Computed values

According to HSE, a substitutional arsenic impurity at the tungsten site in 2H-tungsten disulfide (P63/mmc, hexagonal) (remark: this charge state isn't settled) has a distance from the As atom to its nearest neighbour, S (charge -2) of 2.41 Å and a displacement of the As atom from the lattice site (charge -2) of 0.34 Å.
At the RPBE level, substitutional nickel in alpha-cobalt (remark: this method missed its lab check) shows a lowest principal value of the elastic dipole (positive if it expands the crystal) of -0.1 eV, a middle principal value of the elastic dipole (positive if it expands the crystal) of 0.1 eV and a highest principal value of the elastic dipole (positive if it expands the crystal) of 0.1 eV.
According to r2SCAN with semicore states, a Ga atom (bonded to 4 O at 1.82 to 1.86 Å) in amorphous mixed oxide of indium, gallium and zinc in the atomic proportions 5:1:3 (defect-free, quenched sample 3) (remark: such values missed their lab check; a learned potential made the glass) has a quadrupole coupling C_Q of ⁷¹Ga of -12.7 MHz.
At the CCSD(T)//ωB97X-D3(BJ) level, the gas-phase ion-pair formation e⁻ + As(vinyl) → As⁻ + C2H3⁺ + e⁻ (remark: not checked against measurements) shows a thermochemical threshold energy at 0 K of 10.64 eV.
According to RPBE//r2SCAN+rVV10, the reaction Zr* + 4 F* + H(Me2amd)(g) → Zr vacancy + ZrF3(Me2amd)(g) + HF(g) (Me2amd = N,N'-dimethylacetamidinate) at a top Zr atom (originally bonded to 6 F) on ZrF4 (β polymorph), (100) surface (1.54 nm² cell) (remark: r2SCAN+rVV10 missed its lab check on which materials etch) has an overall reaction energy per atom removed of 1.21 eV.
According to LAK on r2SCAN geometries, an In atom (bonded to 5 O and 1 H; to 6 O without the defect; 2.29 Å from the defect) at an O vacancy holding one H (charge -1; as H on metal; the missing O was bonded to 2 In and 2 Zn; nearest metals Zn at 1.8 Å, In at 2.1 Å, Zn at 2.1 Å, In at 2.4 Å and Ga at 3.3 Å) in non-crystalline InGaZnO4 formed by cooling at 270 kelvin per picosecond (remark: such values missed their lab check, which had only other elements; a learned potential made the glass; it may ionize in a larger cell; metals trap two of the electrons, and in HSE06 such forms are almost never as stable as charge +1) has a quadrupole coupling C_Q of ¹¹⁵In of 280 MHz.
At the transition-state theory on r2SCAN+rVV10 (no better than guessing on published processes) level, the initial uptake of AlCl3 after the inhibitor (dimethylamino)trimethylsilane (100 Pa; a full layer wherever it stays) on clean Ru(0001) vs. amorphous SiO2 with 4.1 OH/nm² (precursor at 10 Pa) (remark: this method missed its lab check on sticking probabilities; first steps on ideal surfaces, not a film's selectivity; one patch of a glass that a learned potential made; the limits are for a further step that takes 1 s or no time; the reference surface relaxed to a lower form; the slab has a lower form; this approach missed its lab check on selectivity; uptake on Ru(0001) is rough; uptake on SiO2 may be too high) shows a lower limit of log10 of the uptake rate on Ru(0001) over that on SiO2 (150 °C) of 2.9, a lower limit of log10 of the uptake rate on Ru(0001) over that on SiO2 (250 °C) of 2.7, a upper limit of log10 of the uptake rate on Ru(0001) over that on SiO2 (150 °C) of 9.0 and a upper limit of log10 of the uptake rate on Ru(0001) over that on SiO2 (250 °C) of 8.2.
According to DD-PBE0, O-site vacancy in 2:1 Ga:Zn amorphous oxide (cation atomic ratio) (168-atom sample no. 8) (remark: a learned potential made the glass; not checked against measurements; corrected for the glass's own relaxation) has a transition level below conduction band (+2/0, between each charge's most stable site) of 1.04 eV.
At the LDA level, the 8-formula-unit SrTiO3 perovskite supercell with 1 Ge substituted for Ti (stress-free, space group R-3) (remark: not checked against measurements; its symmetry isn't settled) shows a theoretical band gap of 2.0 eV.
According to r2SCAN+rVV10, wurtzite GaN with 8.33% Sr and 8.33% Ti on the cation sublattice (stress-free, one quasi-random Ga40Sr4Ti4N48 cell) has a density of 5.772 g/cm³, an effective polar phonon frequency (perpendicular to c) of 512 cm-1 and an effective polar phonon frequency (along c) of 468 cm-1.
According to r2SCAN+rVV10//rev-vdW-DF2, the reaction Al(Me-amd)(CH3)* → Al(Me-amd)* + CH3* on Al/Ni-terminated NiAl(110) (Me-amd: N,N'-dimethylacetamidinate) (remark: this method puts whole depositions too far uphill) has a reaction energy (each species adsorbed separately) of 0.40 eV.
At the ωB97M-V/C-PCM//B3LYP-D4 level, the aqueous cleavage of the Si-N bond of Si(NH2)2(OH)-NH2 (a cluster model of silicon nitride) by water (helped by H3PO4) (3 further explicit waters, etchant at 1 mol/L, associative path) (remark: this method missed its lab check; ωB97M-V's Si-N barriers are far below those from measured etch rates) shows a Gibbs energy barrier at 25 °C (largest rise from the reactants or any minimum reached first) of 19.9 kJ/mol and a log10 of the Eyring rate per bond in s⁻¹ (25 °C, 1 mol/L of etchant) of 9.3.
According to GGA-PBEsol, the band of the N-H stretch of hydrogen-bonded NH bonded to three Al (one mode per cell) at the reacting site after the step N-H* + Hf(NEtMe)4 → N-Hf(NEtMe)3* + HNEtMe on AlN(10-10), with one NH2 on each top Al and one H on each top N (0.9 nm² cell) (remark: not checked against measurements; the product may have lower forms; rough, from few k-points) has an infrared intensity (per cell, summed over both in-plane directions) of 480 km/mol.
At the rev-vdW-DF2//r2SCAN+rVV10 level, the reaction Ga* + F* + Al(CH3)3(g) → Ga(CH3)* + AlF(CH3)2(g) at a top Ga atom (originally bonded to 3 F and 2 O) on fluorinated β-Ga2O3(010), with 11.6 F per nm² (1.37 nm² cell) (remark: not checked against measurements; the surface is metastable, as it has a lower form) shows a reaction energy of the ligand's uptake of -1.34 eV.
At the ωB97M-V//ωB97X-D3(BJ) level, the gas-phase dissociative electron attachment e⁻ + Mo(O)H2 → MoH2 + O⁻ (remark: not checked against measurements) shows a thermochemical threshold energy at 0 K of 4.87 eV.
At the ωB97M-V/SMD//B3LYP-D4 with 12 explicit outer waters level, [Bi(OH)4]⁻(aq) (seesaw, singlet) shows a mean total intrinsic atomic orbital charge on the outer waters of -0.55 e.
According to r2SCAN+rVV10, Cl adsorbed on clean Cu(100), coverage 11.8 nm⁻² (1.01 nm² cell) (remark: a rebuilt layer, which a real surface needn't reach) has a mean Bader charge before the modification (surface Cu bonded to 2 Cl of the added atoms) of -0.02 e, a mean Bader charge after the modification (surface Cu bonded to 2 Cl of the added atoms) of 0.29 e, a mean length of the intact back bonds to Cu before the modification (surface Cu bonded to 2 Cl of the added atoms) of 2.498 Å and a mean length of the intact back bonds to Cu after the modification (surface Cu bonded to 2 Cl of the added atoms) of 2.529 Å.
At the DD-PBE0 on HSE06 geometries level, a substitutional fluorine impurity at the oxygen site in hexagonal lanthanum oxide (P-3m1, trigonal) (charge 0, spin 1/2, on the O site with 6 La at a mean 2.73 Å, about C3v symmetry, nucleus: O with 4 La at 2.33 to 2.46 Å, 2.46 Å from the atom with the most spin, mean of 3 alike) (remark: this charge is never the stable one; the defect's images may have set the spin's place) shows an isotropic ¹⁷O hyperfine coupling a of -2.29 MHz, an axial ¹⁷O hyperfine coupling b (A∥ = a + 2b) of -3.57 MHz and a net spin on the atom (in its Voronoi cell) of 0.065 electrons.
According to harmonic transition-state theory on optB88-vdW//rev-vdW-DF2, the conversion of adsorbed NiCl2 and adsorbed hydrogen into adsorbed NiCl and adsorbed HCl on Ni/Si-terminated NiSi(111) (remark: the same calculation in rev-vdW-DF2 missed its lab check on barriers; the saddle is only one stage's, and another may be higher; DFT didn't follow the whole path) has a log10 of the backward rate constant in s⁻¹ (300 °C, per site at unit coverages) of 12.2.
At the ωB97M-V//ωB97X-D3(BJ) level, gaseous ReO(NH2) (name: amidooxorhenium) shows a change in the cation's energy on relaxing from the neutral's geometry of -0.05 eV.
At the transition-state theory on rev-vdW-DF2//r2SCAN+rVV10 level, tetrakis(tert-butoxo)hafnium adsorbed on a full inhibitor layer of ethanol (bound by EtOH → C2H5O* + ½ H2; 6.7 per nm²), less one molecule per cell, on bare W(110) surface (1.48 nm² cell, gas at 10 Pa) (remark: not checked against measurements; the reference layer relaxed to a lower form; with estimated vibrations) shows a log10 of the equilibrium fractional coverage by the intact molecule, ignoring reactions (250 °C) of -10.3.
At the ωB97X-D3(BJ) level, gaseous SnH2(NH2)2⁻ (doublet, anion of: diamidodihydridotin) (remark: the ion is at best metastable) shows a zero-point energy of 1.656 eV.
At the B2GP-PLYP-D3(BJ)//ωB97X-D3(BJ) level, the gas-phase ion-pair formation e⁻ + tBu-dad → (CH3)3CNCHCHNC(CH2)(CH3)2⁺ (rearranged) + H⁻ + e⁻ (parent molecule: 1,4-di-tert-butyl-1,4-diazabutadiene) (remark: not checked against measurements) shows a thermochemical threshold energy at 0 K of 8.28 eV.
According to B2GP-PLYP-D3(BJ)//ωB97X-D3(BJ), electron-impact dissociative attachment of WHF gas forming WF and H⁻ (remark: not checked against measurements) has a thermochemical threshold energy at 0 K of 2.56 eV.
According to optB88-vdW//r2SCAN+rVV10, the reaction WCl5 → WCl4* + Cl* at a full inhibitor layer of acetic acid (bound by AcOH → C2H3O2* + ½ H2; 5.6 per nm²) on clean (100) surface of TiN (1.78 nm² cell) (remark: not checked against measurements; a higher saddle may lie on the way) has a transition-state energy (relative to the separated reactants) of 1.57 eV and a shift of the transition-state energy by the inhibitor (inhibited less uninhibited surface, each at its best site) of 6.03 eV.
At the transition-state theory on rev-vdW-DF2//r2SCAN+rVV10 level, the reaction OH* + aniline → NHPh* + H2O on non-crystalline RuO2 skin on Ru(0001) carrying 3.8 OH groups per nm² (native oxide of ruthenium, modelled) (1.57 nm² cell, gas at 10 Pa) (remark: this method missed its lab check on sticking probabilities; a lower path may exist; its electronic state is in doubt; no saddle was found; one patch of a glass that a learned potential made) shows a log10 of the reaction probability per collision (250 °C) of -2.6.
According to HSE06-D3(BJ)//r2SCAN+rVV10, the reaction O-H* + InCp → O-In* + CpH (InCp = (cyclopentadienyl)indium) at a full inhibitor layer of (dimethylamino)trimethylsilane (bound by SiMe3(NMe2) + H* → SiC3H9* + C2H7N; 2.8 per nm²), less one molecule per cell, on a-SiO2 (4.1 OH/nm²) (1.45 nm² cell) (remark: not checked against measurements; one patch of a glass that a learned potential made; the slab has a lower form) has a transition-state energy (relative to the separated reactants) of 0.26 eV, an activation barrier (from the adsorbed state) of 0.92 eV, a shift of the transition-state energy by the inhibitor (inhibited less uninhibited surface, each at its best site) of 0.31 eV, a reaction energy (from the separated reactants to the adsorbed products) of -0.42 eV and a reaction energy (from the separated reactants to the separated products) of 0.15 eV.
At the rev-vdW-DF2 level, CH3C(CH2)CH2 adsorbed on the Mo/N-terminated (001) surface of β-Mo2N shows a shortest bond from adsorbate C to surface Mo of 2.25 Å and a longest C-C bond length within the adsorbate of 1.51 Å.
According to GGA-PBEsol, scandium-doped ZrO2 in the polar Pca2_1 phase, Sc on 6.25% of cation sites with compensating V_O on 1.56% of O sites (clamped to the polar phase's (001) plane at +2% biaxial strain, in its own lowest orientation, one quasi-random Zr30Sc2O63 cell) (remark: not checked against measurements) has an energy relative to the polar Pca21 film of -12.6 meV per formula unit.
At the B2GP-PLYP-D3(BJ)//ωB97X-D3(BJ) level, the gas-phase dissociative ionization e⁻ + ZnHEt → ZnEt⁺ + H + 2 e⁻ (remark: not checked against measurements) shows a thermochemical threshold energy at 0 K of 10.14 eV.
At the transition-state theory on PBE0-D3(BJ) level, the gas-phase reaction WO2Cl2 + HF → WO2FCl + HCl (remark: not checked against measurements; the barrier from the reactants' complex may be much higher) shows a log10 of the rate per molecule in s⁻¹ under 100 Pa of the co-reactant (200 °C) of -1.9, a log10 of the rate per molecule in s⁻¹ under 100 Pa of the co-reactant (300 °C) of -1.1 and a log10 of the rate per molecule in s⁻¹ under 100 Pa of the co-reactant (400 °C) of -0.5.
At the ωB97M-V/SMD//B3LYP-D4 level, the aqueous cleavage of the Zr-N bond of Zr(OH)3-NHZr(OH)3 (a cluster model of the oxidised surface of a nitride of Zr) by acid hydrolysis with H3O⁺ (3 further explicit waters, etchant at 1 mol/L, hydrolysis) (remark: this method missed its lab check; the change with temperature is unreliable; rough, as its top isn't a saddle; the metal has fewer neighbors than in many solids, so may react far more easily than its film; the metal may hold too few waters; ωB97M-V's barriers on metals are below measured ones; forms with a further bridge, which can be much lower, were left out) shows a Gibbs energy barrier at 80 °C (largest rise from the reactants or any minimum reached first) of 54.6 kJ/mol, a log10 of the Eyring rate per bond in s⁻¹ (80 °C, 1 mol/L of etchant) of 4.8, a Gibbs energy barrier at 160 °C (largest rise from the reactants or any minimum reached first) of 54.7 kJ/mol and a log10 of the Eyring rate per bond in s⁻¹ (160 °C, 1 mol/L of etchant) of 6.4.